Computed values

an isolated pair of neutral Se and Ba atoms, lowest electronic state found, relative to the separate atoms by scalar-relativistic CCSD(T) (remark: not checked against measurements) → interaction energy ΔE_int at 0.7 Å 926.4 eV, interaction energy ΔE_int at 0.8 Å 561.4 eV, interaction energy ΔE_int at 0.9 Å 354.0 eV, interaction energy ΔE_int at 1 Å 233.5 eV, interaction energy ΔE_int at 1.1 Å 158.6 eV, interaction energy ΔE_int at 1.2 Å 109.2 eV
pair of neutral Al and Rh atoms in vacuum, lowest electronic state found, relative to the separated-atom limit by scalar-relativistic r2SCAN (remark: not checked against measurements) → interaction energy ΔE_int at 0.2 Å 10605.6 eV, interaction energy ΔE_int at 0.25 Å 6499.5 eV, interaction energy ΔE_int at 0.3 Å 4260.1 eV, interaction energy ΔE_int at 0.35 Å 2958.7 eV, interaction energy ΔE_int at 0.4 Å 2121.4 eV, interaction energy ΔE_int at 0.45 Å 1523.8 eV
pair of neutral C and Pb atoms in vacuum, lowest electronic state found, relative to the separated-atom limit by scalar-relativistic ωB97M-V (remark: not checked against measurements) → interaction energy ΔE_int at 0.5 Å 808.9 eV, interaction energy ΔE_int at 0.6 Å 455.9 eV, interaction energy ΔE_int at 0.7 Å 264.7 eV
pair of neutral P and Ar atoms in vacuum, lowest electronic state found, relative to the separated-atom limit by scalar-relativistic CCSD(T) (remark: not checked against measurements) → interaction energy ΔE_int at 1.6 Å 7.593 eV, interaction energy ΔE_int at 1.8 Å 4.217 eV, interaction energy ΔE_int at 2 Å 2.784 eV, interaction energy ΔE_int at 2.2 Å 2.168 eV, interaction energy ΔE_int at 2.4 Å 1.260 eV, interaction energy ΔE_int at 2.6 Å 0.686 eV
an isolated pair of neutral P and Ag atoms, lowest electronic state found, relative to the separate atoms by scalar-relativistic MP2 (remark: not checked against measurements) → interaction energy ΔE_int at 1.2 Å 40.19 eV, interaction energy ΔE_int at 1.3 Å 25.21 eV, interaction energy ΔE_int at 1.4 Å 15.47 eV, interaction energy ΔE_int at 1.5 Å 9.234 eV, interaction energy ΔE_int at 1.6 Å 5.092 eV, interaction energy ΔE_int at 1.8 Å 0.714 eV
an isolated pair of neutral Ni and Kr atoms, lowest electronic state found, relative to the separate atoms by scalar-relativistic LDA (remark: not checked against measurements) → interaction energy ΔE_int at 0.25 Å 10260.4 eV, interaction energy ΔE_int at 0.3 Å 6776.7 eV, interaction energy ΔE_int at 0.35 Å 4474.4 eV, interaction energy ΔE_int at 0.4 Å 3077.3 eV, interaction energy ΔE_int at 0.45 Å 2205.1 eV, interaction energy ΔE_int at 0.5 Å 1611.3 eV
pair of neutral Nb and Bi atoms in vacuum, lowest electronic state found, relative to the separated-atom limit by scalar-relativistic MP2 (remark: not checked against measurements) → interaction energy ΔE_int at 0.5 Å 3920.5 eV, interaction energy ΔE_int at 0.6 Å 2174.7 eV, interaction energy ΔE_int at 0.7 Å 1276.5 eV, interaction energy ΔE_int at 0.8 Å 764.1 eV, interaction energy ΔE_int at 0.9 Å 470.4 eV, interaction energy ΔE_int at 1 Å 300.0 eV
pair of neutral S and In atoms in vacuum, lowest electronic state found, relative to the separated-atom limit by scalar-relativistic ωB97M-V (remark: not checked against measurements) → interaction energy ΔE_int at 1.3 Å 32.74 eV, interaction energy ΔE_int at 1.4 Å 20.69 eV, interaction energy ΔE_int at 1.5 Å 12.34 eV, interaction energy ΔE_int at 1.6 Å 6.590 eV, interaction energy ΔE_int at 1.8 Å 0.141 eV, interaction energy ΔE_int at 2 Å -2.436 eV
pair of neutral Cu and Cd atoms in vacuum, lowest electronic state found, relative to the separated-atom limit by scalar-relativistic CCSD(T) (remark: not checked against measurements) → interaction energy ΔE_int at 1.4 Å 25.69 eV, interaction energy ΔE_int at 1.5 Å 16.21 eV, interaction energy ΔE_int at 1.6 Å 10.12 eV, interaction energy ΔE_int at 1.8 Å 3.654 eV, interaction energy ΔE_int at 2 Å 0.976 eV, interaction energy ΔE_int at 2.2 Å -0.071 eV
an isolated pair of neutral Na and Sn atoms, lowest electronic state found, relative to the separate atoms by scalar-relativistic ωB97M-V (remark: not checked against measurements) → interaction energy ΔE_int at 2 Å 1.648 eV, interaction energy ΔE_int at 2.2 Å 0.194 eV, interaction energy ΔE_int at 2.4 Å -0.585 eV
an isolated pair of neutral Fe and Cu atoms, lowest electronic state found, relative to the separate atoms by scalar-relativistic ωB97M-V (remark: not checked against measurements) → interaction energy ΔE_int at 0.25 Å 8049.8 eV, interaction energy ΔE_int at 0.3 Å 5206.3 eV, interaction energy ΔE_int at 0.35 Å 3556.4 eV, interaction energy ΔE_int at 0.4 Å 2483.6 eV, interaction energy ΔE_int at 0.45 Å 1700.4 eV, interaction energy ΔE_int at 0.5 Å 1187.2 eV
an isolated pair of neutral Ne and Mg atoms, lowest electronic state found, relative to the separate atoms by scalar-relativistic CCSD(T) (remark: not checked against measurements) → interaction energy ΔE_int at 0.8 Å 90.65 eV, interaction energy ΔE_int at 0.9 Å 54.60 eV, interaction energy ΔE_int at 1 Å 32.78 eV, interaction energy ΔE_int at 1.1 Å 19.87 eV, interaction energy ΔE_int at 1.2 Å 12.23 eV, interaction energy ΔE_int at 1.3 Å 7.694 eV